Computed values

| Crystal | System | Method | Remark | Result |
|---|---|---|---|---|
| CH3CH2O adsorbed on Ru(0001) precovered with 1.9 (EtCp) per nm² | 1.59 nm² cell | rev-vdW-DF2 | - | shortest bond from adsorbate O to surface Ru 2.17 Å; longest C-H bond length within the adsorbate 1.11 Å; C-C bond length within the adsorbate 1.52 Å; C-O bond length within the adsorbate 1.43 Å |
| Fe on Ga's site with added H near the interface of amorphous SiO2 on amorphous InGaZnO4 (model 2) | z = 4.1 Å into amorphous InGaZnO4, with z = 0 at interface 1 | DFT-HSE06 | one site in one model; an unsure charge correction; not checked against measurements | binding energy (positive if bound) relative to a free H atom (Fermi level at the VBM of amorphous InGaZnO4) 5.69 eV |
| polar orthorhombic (Pca21) ZrO2 | (111) film, ε_biax = 0%, homogeneous ferroelectric switching, oxygen-crossing path, Pbcm intermediate structure | r2SCAN+rVV10 | not checked against measurements | switching barrier 133.0 meV per formula unit; spontaneous polarization (half the charge switched along c) 66.4 μC/cm²; spontaneous polarization (normal to the film) 38.7 μC/cm² |
| wz-GaN with a cation-site Y concentration of 33.3% | (0001) film, equibiaxial strain -1%, one SQS realization, cell contents Ga32Y16N48 | DFT-PBEsol | the same calculation in r2SCAN+rVV10 missed its lab check | optical permittivity perpendicular to c 6.54; optical permittivity along c 6.63 |